Simulation summary

We ran r2SCAN+rVV10 on cubic CoSi2(111)/cubic ScAs(100) and found that its ideal work of separation (W_sep) is 1.42 J/m², its minimum distance across the interface d_min is 2.39 Å and its CPD is 0.855 eV.

We ran r2SCAN+rVV10 on monoclinic HfS3(001)/cubic In2O3(110) and found that its ideal work of separation (W_sep) is 0.521 J/m², its minimum distance across the interface d_min is 2.81 Å and its dipole-induced potential shift at the interface is -0.818 eV.

When fcc Au(111)/orthorhombic ScGe2(021) is calculated with r2SCAN+rVV10, the ideal work of separation (W_sep) is 2.08 J/m², the minimum distance across the interface d_min is 2.47 Å and the CPD is 0.656 eV.

We ran r2SCAN+rVV10 on hexagonal AlN(10-10)/rhombohedral LaCuO2(01-12) and found that its ideal work of separation (W_sep) is 1.63 J/m², its minimum distance across the interface d_min is 1.79 Å and its dipole-induced potential shift at the interface is 1.21 eV.

We ran r2SCAN+rVV10 on tetragonal Ta2B(101)/perovskite YScO3(001) (remark: this method failed a lab check: work of separation) and found that its ideal work of separation (W_sep) is 2.56 J/m².

We ran r2SCAN+rVV10 on trigonal SnS2(0001)/cubic BeSe(110), lattice match 2 and found that its ideal work of separation (W_sep) is 0.195 J/m², its minimum distance across the interface d_min is 3.47 Å and its dipole-induced potential shift at the interface is 0.0322 eV.

When MnFeCoRh [F-43m] is calculated with r²SCAN, the largest atom-resolved magnetic moment is 3.56 μ_B, the magnetic polarization J is 2.07 T, the Fermi-level spin polarization magnitude is 56 % and the E(lowest non-FM order) − E(FM) is 175 meV per magnetic atom.

When the tetragonal MgF2(100)/orthorhombic GeF2(011) heterojunction is calculated with r2SCAN+rVV10 with HSE06 band edges, the valence band offset of the film with respect to the substrate is -3.95 eV and the conduction band offset of the film with respect to the substrate is 0.536 eV.

When Fm-3m Ag(111) on F-43m GaP(110), fit 3 is calculated with r2SCAN+rVV10 with HSE06 band edges (remark: this method failed a lab check: a barrier's change between two metals on one substrate), the electron barrier height is 1.35 eV and the hole barrier height is 0.858 eV. In the lab, Ag on GaP shows a Schottky barrier for electrons of 1.2 eV (300 K, n-type; average where reported values spread).

We ran r2SCAN+rVV10 on hexagonal MoC(10-10)/A15 Nb3Au(110) and found that its ideal work of separation (W_sep) is 5.53 J/m², its minimum distance across the interface d_min is 2.03 Å and its CPD is 1.13 eV.

When marcasite-type NiSb2(101) on cubic GaSb(110) is calculated with r2SCAN+rVV10 with HSE06 band edges (remark: this method failed a lab check: a barrier's change between two metals on one substrate), the electron barrier height is 0.551 eV and the hole barrier height is 0.0634 eV.

When orthorhombic La3TaO7(100)/hexagonal GaN(11-20) is calculated with r2SCAN+rVV10, the ideal work of separation (W_sep) is 1.36 J/m², the minimum distance across the interface d_min is 1.89 Å and the dipole-induced potential shift at the interface is -3.19 eV.

When the cubic BaF2(111)/triclinic HfZrO4(001) [baddeleyite (001)] heterojunction is calculated with r2SCAN+rVV10 with HSE06 band edges, the valence band offset of the film with respect to the substrate is -3.11 eV and the conduction band offset of the film with respect to the substrate is 0.352 eV.

We ran r2SCAN+rVV10 on trigonal SrMg2N2(0001)/rhombohedral Ba2BiSbO6(0001) and found that its ideal work of separation (W_sep) is 1.33 J/m², its minimum distance across the interface d_min is 2.02 Å and its dipole-induced potential shift at the interface is 0.939 eV.

We ran a dielectric-dependent hybrid + spin-orbit coupling on the β-Al0.25In0.25Ga1.5O3/β-In0.5Al1.5O3 heterojunction, strained to β-Al0.75In0.5Ga0.75O3 (010) and found that its conduction band offset of the second layer with respect to the first layer is 0.820 eV, its calculated Eg(first layer) is 4.91 eV and its calculated Eg(second layer) is 5.98 eV.

When P42/mnm GeO2(100) on P42/mnm MgH2(100) is calculated with r2SCAN+rVV10, the ideal work of separation (W_sep) is 2.53 J/m², the minimum distance across the interface d_min is 1.69 Å and the dipole-induced potential shift at the interface is 1.92 eV.

We ran r²SCAN on TaMoC [No. 62] and found that its net magnetization is 0.0 μB per atom.

We ran r2SCAN+rVV10 on cubic TiC(100)/cubic BaSnO3(110), lattice match 4 (remark: this method failed a lab check: work of separation) and found that its ideal work of separation (W_sep) is 1.25 J/m².

When V2Be3Si [No. 166] is calculated with r²SCAN, the atomic volume is 10 Å³ per atom.

When Fm-3m KBr(100) on Pmn21 Te2SO7(010) is calculated with r2SCAN+rVV10, the ideal work of separation (W_sep) is 0.131 J/m², the minimum distance across the interface d_min is 3.04 Å and the dipole-induced potential shift at the interface is -0.0992 eV.

When the orthorhombic CaZrO3(001)/orthorhombic Sr2Nb2O7(010) heterojunction is calculated with r2SCAN+rVV10 with HSE06 band edges, the valence band offset of the film with respect to the substrate is 0.504 eV and the conduction band offset of the film with respect to the substrate is 2.08 eV.

We ran r2SCAN+rVV10 with HSE06 band edges on cubic RuAl(110) on cubic TiPtSn(110) (remark: this method failed a lab check: a barrier's change between two metals on one substrate) and found that its electron barrier height is 0.909 eV and its hole barrier height is 0.296 eV.

We ran r2SCAN+rVV10 on fcc Au(100)/rhombohedral CuAlO2(01-12) and found that its minimum distance across the interface d_min is 2.78 Å and its dipole-induced potential shift at the interface is 0.726 eV.

When P63/mmc AuSn(10-11) on P63mc BeO(10-10) is calculated with r2SCAN+rVV10 (remark: this method failed a lab check: work of separation), the ideal work of separation (W_sep) is 0.547 J/m².